Q: What does DFT-HSE06 give for MoWZrTa (F-43m)?
A: The computed band gap Eg is 0.0 eV.

Q: What does DFT-HSE06 give for MoPd3 (Pmmn)?
A: The θD from the mean sound velocity is 358.8 K.

Task: estimate the DFT-HSE06 result for Ba2N2H (C2/c) (biaxial ε∥ = +1%, (001) plane).
Answer: electronic DOS in a window of about ±0.2 eV centered on the Fermi energy 0.148 states/eV per atom

Task: estimate the DFT (LDA) result for GaAlPSb (Pmm2).
Answer: computed band gap Eg 0.3 eV

Q: What does rVV10 give for CuC2N2O2 (P-1) (remark: not the ground state)?
A: The maximum site-projected spin moment is 0.588 μ_B.

Q: What does PET-MAD-S 1.6 (machine-learned potential) give for AlYLaCd (F-43m)?
A: The heat of formation is -0.5 eV per atom.

Q: What does DFT-PBEsol give for ZrTa2Ge6 (C222)?
A: The frequency of the lowest Γ-point optical mode (negative values denote imaginary frequencies) is 82.36 cm⁻¹, the electron-phonon mass enhancement parameter λ is 0.242 and the mean free path of electrons at 300 K is 14.22 nm.

Q: What does MACE-MPA-0 (machine-learned potential) give for AuTa (Cmme)?
A: The V/N is 18 Å3/atom.

Q: What does DFT-HSE06 give for Cd2Zn4Te5Se (Cm)?
A: The average bond length from Cd to its 4 closest atoms is 2.774 Å and the average bond length from Zn to its 4 closest atoms is 2.654 Å.

Q: What does DFT-HSE06 give for Al2PdHf (P4/mmm) (using the HfPdGa2 cell parameters)?
A: The frequency of the lowest Γ-point optical mode (negative values denote imaginary frequencies) is 109.5 cm⁻¹.

Q: What does DFT-r2SCAN give for Ni2PtPdGeSi (P4mm) (under uniaxial strain of -2.4% in the [110] direction, other dimensions fixed)?
A: The electronic DOS in a window of about ±0.2 eV centered on the Fermi energy is 0.165 states/eV per atom, the E_strain is 8.014 meV atom⁻¹ and the axial stress under uniaxial loading (tensile positive) is -8.518 GPa.

Task: estimate the AM05 result for CuAlSnTe4 (I-4) (remark: without LO-TO splitting).
Answer: highest Γ-point phonon frequency 308 cm⁻¹